Simulation summary

* gas-phase dissociative electron attachment e⁻ + InCl(OEt) → InCl + OEt⁻: PBE0-D3(BJ)//ωB97X-D3(BJ) (remark: not checked against measurements) thermochemical threshold at 0 K -0.50 eV
* (Y, F)-codoped ZrO$_{2}$ in the antipolar Pbca structure (12.5% cation and 6.25% anion substitution, respectively), fully relaxed Zr$_{28}$Y$_{4}$O$_{60}$F$_{4}$ supercell, one special quasi-random structure: DFT (LDA) (remark: not checked against measurements) total energy difference with respect to the polar Pca2_1 polymorph -9.8 meV per formula unit
* gaseous 2,4-dimethyl-1,3-pentadiene (Hdmpd), C atom (bonded to 3 H and C; the lower in binding energy of 2 such; one of 2 alike), free gas-phase molecule: r2SCAN+rVV10 smallest bond length d(C–H) 1.09 angstrom, maximum bond distance r$_{max}$(C–H) 1.10 angstrom, bond length d(C-C) 1.50 angstrom
* otherwise H-terminated GaN(0001) with one Mg atom substituted at the nearest equivalent top-layer site not bonded to the reaction site, reaction CH3* + H* → CH4(g) (recombinative desorption) at two neighbouring top atoms (Ga-CH3 and Ga-H), 0.75 ML H coverage, 1.05 nm² surface cell: rev-vdW-DF2//r2SCAN+rVV10 (remark: r2SCAN+rVV10 missed its lab check on barriers; a higher saddle may lie on the way; a lower path may exist; other bonds change too; the surface rearranged as it relaxed) ΔE‡ 2.41 eV, energy barrier of the reverse surface reaction, from adsorbed products 2.72 eV
* hydroxylated m-ZrO$_{2}$($\bar{1}$11) with 4.5 bridging OH groups per nm², reaction O-H* + (O)2Zr(NMe2)2* → (O)3Zr(NMe2)* + HNMe2 (later ligand exchange; following O-H* + Zr(NMe2)4 → O-Zr(NMe2)3* + HNMe2 and then O-H* + O-Zr(NMe2)3* → (O)2Zr(NMe2)2* + HNMe2; the grafted Zr is bonded to four O of the surface), 1.33 nm² supercell: rev-vdW-DF2//r2SCAN+rVV10 (remark: not checked against measurements; may be largely strain; the initial surface has a lower form) reaction energy to the separated products 1.34 eV, ΔE(ads. products), pre-desorption reaction energy -0.19 eV
* orthorhombic HfO$_{2}$ (Pca2$_{1}$), migration of the tin interstitial, path: the lowest for long-range travel along one line, charge 0: DFT-r2SCAN (remark: a rival form or path lies close; not checked against measurements) lowest principal component of the activation elastic dipole tensor, transition state minus the orientation average of the ground state (positive if the crystal expands) -20.0 eV, intermediate principal component of the activation elastic dipole, saddle point minus orientation-averaged ground state (positive if it expands the crystal) 1.1 eV, max. principal value of the migration dipole tensor, transition state minus orientational average of the ground state (> 0 for expansion) 10.5 eV
* uncoated Cu$_{2}$O(111) substrate, ordered monolayer of the thiol C7H8S (R-SH → RS* + H*, R = benzyl, H* on a surface anion), 4.84 molecules/nm², 3 per cell: r2SCAN+rVV10 on rev-vdW-DF2 geometries (remark: not checked against measurements; a non-stoichiometric surface may be more stable; the molecules pull a cation off the surface, and may etch it) per-molecule reaction energy ΔE$_{r}$ (from the uncoated surface and gaseous reactant, ΔE$_{r}$ < 0 favorable) -2.17 eV
* reaction Sc(cyclo[CCHCHCHCH])Cp2* → ScCp2* + cyclo[CCHCHCHCH]* on Al/Sc-terminated Al3Sc(111): RPBE//rev-vdW-DF2 (remark: the surface itself rearranges) intrinsic activation energy of the surface step, from the adsorbed reactant 0.62 eV
* Mo(110) (clean surface), Mo(CO)6 adsorbed on a full inhibitor layer of butanoic acid (bound by nPrCOOH → C4H7O* + O* + ½ H2; 3.9 per nm²), surface cell area 1.54 nm²: r2SCAN+rVV10 shortest C–H distance between the molecule and an inhibitor (C in the molecule, H in the inhibitor) 2.69 angstrom, height of the precursor's Mo relative to the undisturbed layer's topmost non-H atom 2.0 angstrom, net QTAIM (Bader) charge of the adsorbed species -0.02 e
* homogeneous gas reaction in which RhCl(CO)$_{2}$ and AlI$_{3}$ swap ligands to yield RhI(CO)$_{2}$ and AlClI$_{2}$: ωB97X-D3(BJ) r(Rh–Cl) of the reacting bond in the first reactant 2.24 angstrom, Mayer bond order (MBO) of the reactive Rh–Cl bond in the first reactant 0.84, Rh Hirshfeld charge (first reactant) 0.27 e, d(Al–I) of the reacting bond in the second reactant 2.43 angstrom, Mayer bond order of the reacting Al-I bond in the second reactant 1.29, q$_{Hirshfeld}$(Al) in reactant 2 0.35 e
* gas-phase dissociative electron attachment e⁻ + TiCpH → TiH⁻ + Cp: B2GP-PLYP-D3(BJ)//ωB97X-D3(BJ) (remark: not checked against measurements) thermochemical threshold at 0 K 3.87 eV
* amorphous Ga2O3, O atom (bonded to 4 Ga; 2.69 Å from the defect) at an O vacancy (charge 0; the missing O was bonded to 3 Ga; nearest metals Ga at 1.5 Å, Ga at 1.7 Å, Ga at 2.0 Å, Ga at 2.8 Å and Ga at 3.1 Å): HSE06 on r2SCAN geometries (remark: such values missed their lab check; a learned potential made the glass) electric quadrupole coupling constant C_Q of the O-17 nucleus 3.08 MHz
* hydroxylated anatase TiO$_{2}$(001) slab with 4.7 terminally bound OH per nm² of surface, C atom (in C6H6N; bonded to H and 2 C; one of 5 alike) of the adsorbed product of the step OH* + aniline → NHPh* + H2O, coverage 0.78 × 10¹⁴ cm⁻²: PBEsol ΔSCF on r2SCAN+rVV10 geometries (remark: not checked against measurements; the real surface's full reconstruction is left out; the product may have lower forms) core-level C 1s binding-energy shift (relative to C bonded to H and 2 C in gaseous aniline, 1.39 and 1.40 Å from its heavy neighbours) -0.64 eV
* β-phase Si$_{3}$N$_{4}$(0001) covered by 6.0 OH and 6.0 NH per nm², reaction MoO2Br2 → MoO2Br2(HO)* (in which the surface's Si-O bond parts, with what it took from the surface in brackets), surface cell area 1.50 nm²: optB88-vdW//r2SCAN+rVV10 (remark: r2SCAN+rVV10 missed its lab check on barriers; the slab has a lower form) transition-state energy relative to the adsorbed state 1.54 eV, transition-state energy relative to the separated reactants 0.71 eV
* a single Pt adatom on bare TiN(111), ending in Ti, unreacted with the surface: r2SCAN+rVV10 (remark: this method missed its lab check; the slab's magnetism may be an artefact) E$_{b}$ = E$_{slab}$ + E$_{atom}$ − E$_{slab}$+atom 7.12 eV
* an isolated pair of neutral Nb and I atoms, lowest electronic state found, relative to the separate atoms: scalar-relativistic r2SCAN (remark: not checked against measurements) pair interaction energy at an interatomic distance of 0.8 Å 626.7 eV, pair interaction energy at an interatomic distance of 0.9 Å 399.4 eV, pair interaction energy at an interatomic distance of 1 Å 264.7 eV, pair interaction energy at an interatomic distance of 1.1 Å 178.7 eV, pair interaction energy at an interatomic distance of 1.2 Å 121.5 eV, pair interaction energy at an interatomic distance of 1.3 Å 83.25 eV
* benzaldehyde adsorbed on amorphous SiO2 with 4.1 Si-CH3 per nm², coverage 0.69 per nm², reacted: C8H9O (with CH3 from the surface, on Si): HSE06-D3//r2SCAN+rVV10 (remark: not checked against measurements; one small patch, and a learned potential made the glass; other products may be lower) reactive chemisorption energy, gas-phase reference (negative = exothermic) -1.97 eV
* (001) facet of θ-CuAl$_{2}$, Al-terminated, with adsorbed AlCl, supercell area of 1.46 nm²: RPBE//rev-vdW-DF2 (remark: not checked against measurements; lies above a mixture of thinner and denser layers in rev-vdW-DF2) coverage-averaged adsorption energy at 5.5/nm², per adsorbate, negative when stable -1.46 eV, coverage-averaged adsorption energy at 6.8/nm², per adsorbate, negative when stable -1.45 eV
* amorphous phase of In-Ga-Zn-O with 1:3:2 cation stoichiometry, O atom (bonded to 2 In and 2 Ga; 3.59 Å from the defect) at an O vacancy holding two H (charge +2; as one H on metal and a hydroxyl; the missing O was bonded to 1 In, 1 Ga and 2 Zn; nearest metals Ga at 1.7 Å, Zn at 2.1 Å, Zn at 2.3 Å, In at 2.8 Å and Ga at 3.5 Å): HSE06 on r2SCAN geometries (remark: such values missed their lab check; a learned potential made the glass) electric quadrupole coupling constant C_Q of the O-17 nucleus -1.90 MHz
* bare ruthenium (0001) substrate, band of the Ru-O stretch of O bonded to Mo and Ru (one mode per cell) at the reacting site after the step MoOCl4 → MoOCl3* + Cl*, 1.0 nm² surface cell: rev-vdW-DF2 (remark: not checked against measurements; the product may have lower forms) IR intensity per cell with the field normal to the surface 1.3 km/mol
* zinc-blende SiGe (F-43m), P on Ge's site next to a vacancy of Si, an ordered alloy, charge -1, spin 1, about C3v symmetry, nucleus: Ge with 4 Si at 2.40 to 2.42 Å, 4.12 Å from the atom with the most spin, mean of 6 alike: PBEsol on HSE06 geometries (remark: the ground state is unsure) N↑ − N↓ in the atom's Voronoi cell 0.029 electrons
* dissociation of WO(N(CH$_{3}$)$_{2}$)* into W(N(CH$_{3}$)$_{2}$)* and O* on the W(110) surface: rev-vdW-DF2 (remark: this method missed its lab check) intrinsic activation energy of the surface step, from the adsorbed reactant 1.18 eV
* 4H-SiC (P6$_{3}$mc), tungsten substituting for silicon ($\mathrm{W_{Si}}$), 4H polytype, quasi-cubic Si site, charge q = 0, spin moment 2 μ$_{B}$, isotropic average: r2SCAN + T-matrix and Boltzmann transport (remark: this method missed its lab check; leaves out scattering by the defect's spin or reorientation) 300 K lattice thermal conductivity at a defect density of 1E17 cm-3 422 W/m-K, lattice component of the thermal conductivity at 300 K with 1 × 10¹⁸ defects per cm³ 387 W/m-K, k$_{L}$ (300 K, defect conc. 1e19 cm⁻³) 291 W/m-K, κ$_{latt}$(300 K) at a defect concentration of 1×10²⁰ cm⁻³ 136 W/m-K
* CH2CHCHC adsorbed on Rh(111): rev-vdW-DF2 q$_{ads}$ (Bader) -0.34 e, ΔWF on adsorption, 1.01 nm² per adsorbate -0.63 eV, largest harmonic frequency of the adsorbed species 3083 cm^-1
* SiO$_{2}$-covered Si(001) (model #2), Si atom (bonded to 1 H at 1.53 Å, 1 O at 1.75 Å and 3 Si at 2.34 to 2.53 Å; bonded to the added H; 2.3 Å into the Si from the interface) at a regular Si-Si bond with added H (charge -1; 1.6 Å into the Si from the interface) in a stack: PBEsol ΔSCF on HSE06 geometries (remark: atoms' shifts narrowly missed their lab check; one small model of the interface; the frozen core made Si's shifts 12% too large in test molecules) Si 2p core-level shift relative to the mean binding energy inside defect-free Si 0.02 eV, initial-state (IS) core-level shift ΔE$_{IS}$ of Si 2p, with the mean binding energy inside the defect-free silicon taken as zero -0.25 eV, ΔBE(Si 2p), final-state term, w.r.t. mean line inside defect-free Si 0.27 eV
* HfCl$_{4}$/h-BN (freestanding monolayer), molecularly adsorbed at 0.74 per nm²: RPBE-D3//r2SCAN+rVV10 (remark: not checked against measurements) adsorption energy, defined as E(adsorbate/surface) − E(surface) − E(free adsorbate) -0.39 eV
* (2×2)-O_fcc/Ir(111) at θ_O = 0.25, surface Ir atom (bonded to O and 9 Ir, and to C of the adsorbate; 1.0 Å below the adsorbate-free surface's top heavy atom) beside reacted CoCp(CO)2 (split into C6H5CoO (on Ir) and CO (on Ir)), coverage 0.98 × 10¹⁴ cm⁻²: r2SCAN ΔSCF on r2SCAN+rVV10 geometries (remark: its lab check passed, but had no case like this; other products may be lower) binding energy E$_{b}$ of the iridium 4f7/2 level with respect to the Fermi energy after calibration to one experimental line 60.94 eV, binding energy offset of the iridium 4f7/2 photoemission peak from the substrate's own peak 0.14 eV, initial-state contribution to the Ir 4f7/2 core-level shift relative to the substrate peak 0.02 eV, Ir 4f7/2 XPS shift due to final-state effects, measured from the substrate's own peak 0.12 eV
* wurtzite AlN(0001) thin-film capacitor with its top and bottom Cr(110) electrodes shorted together, 8 cation layers thick, bcc Cr strained to match the film, abrupt interfaces, single domain: LDA on r2SCAN+rVV10 geometries (remark: not checked against measurements) internal electric field along the film normal (positive along the polarization) 4.0 MV/cm
* As_2O≡Ga• centre near the interface of Al$_{2}$O$_{3}$ on Ga-terminated GaAs(001), 0.8 Å into the GaAs from interface 1, the upper cation-terminated (001) face of GaAs against Al2O3, total charge +1, reaction: Ga-H + H in a bond of the channel → bare Ga + H2: r2SCAN + transition-state theory with a kT/h prefactor (remark: one path at one site in one model; the bonds that change differ from those named; not checked against measurements) log10 of the ZPE-corrected reverse rate constant in s⁻¹ at 125 °C 1.5, log10 of the ZPE-corrected reverse rate constant in s⁻¹ at 400 °C 6.4
* Ta in place of one Al atom in the top plane of the Al-terminated Al3Ti(110) surface: rev-vdW-DF2 (remark: this method missed its lab check on pure metals) substitutional formation energy E$_{form}$ (Ta supplied by solid tantalum, Al removed to solid aluminum) 2.11 eV, segregation energy relative to the equivalent site 5.4 Å below the surface (negative if this site is favored) 0.82 eV
* hexagonal BeO (P6$_{3}$mc), inversion domain boundary of the type IDB* on (11-20), with a periodicity of 30 Å: HSE06 on r2SCAN geometries (remark: not checked against measurements) calculated BGN 0.063 eV, ΔE$_{VBM}$ (E$_{VBM}$ minus that of the perfect crystal) 0.058 eV, conduction band offset relative to the perfect crystal (positive upward) -0.004 eV, calculated energy gap E$_{g}$ of the pristine crystal (no fault) 9.564 eV
* fluorine transfer from adsorbed SiFI to the Si-terminated (10$\bar{1}$1) surface of hexagonal MoSi$_{2}$ to form adsorbed SiI: rev-vdW-DF2 breaking F-Si bond distance at the TS 1.87 angstrom, magnitude of the imaginary frequency at the transition state in the rigid-slab approximation 76 cm^-1, net Bader charge of the adsorbate at the transition state -0.50 e, zero-point energy correction to the forward activation energy -0.02 eV